Crystal  Symmetry  Method  Result
La8RhAg2  C2/m  r2SCAN  colour CIELAB (L*) 83; colour CIELAB (a*) 0.00; colour CIELAB (b*) 7; colour CIELAB (C*) 7
Tl2MnSiSe4  I-42m  r2SCAN+rVV10  net magnetic moment 0.00 μB per atom
Ti8C3N2  C2/m  r2SCAN  bulk modulus 181 GPa
TiCoRuGa  F-43m  r2SCAN  states at the Fermi level per eV per atom of its element (Ti 3d) 0.035; states at the Fermi level per eV per atom of its element (Co 3d) 0.13; states at the Fermi level per eV per atom of its element (Ru 4d) 0.078; states at the Fermi level per eV per atom of its element (Ga 4s) 0.00; states at the Fermi level per eV per atom of its element (Ga 4p) 0.008
Y2MgSn2  P4/mbm  r2SCAN  interband ε2 (0.5 eV) 26; interband ε2 (0.75 eV) 25; interband ε2 (1 eV) 18; interband ε2 (1.25 eV) 15; interband ε2 (1.5 eV) 15; interband ε2 (2 eV) 22
Mg2TiRh3  P4/mmm  r2SCAN  nearest neighbours (Ti–Rh) 2.62 Å; nearest neighbours (Mg–Rh) 2.65 Å
NdTb3S6  P2_1/m  r2SCAN  electron mass (along b) 0.42 m_e; electron mass (at 4° from the normal to the ab plane) 0.93 m_e; electron mass (at 4° from a) 1.7 m_e
Pd12InSn3  P4/mmm  r2SCAN  colour CIELAB (L*) 85; colour CIELAB (a*) 0.00; colour CIELAB (b*) 3; colour CIELAB (C*) 3